{"formula": "a free-standing (100) film of 6 cation layers cut from polar orthorhombic (Pca21) Hf0.5Zr0.5O2", "case": "polar axis c, Hf and Zr in alternate planes, with 2 HF taken up on each face per 26 Å² cell", "xc": "one-shot HSE06 on r2SCAN+rVV10 orbitals and geometries", "remark": "not checked against measurements; the bare film is only metastable", "average adsorption energy E_ads per HF molecule, referenced to the clean slab (negative if favourable) [eV]": -1.793}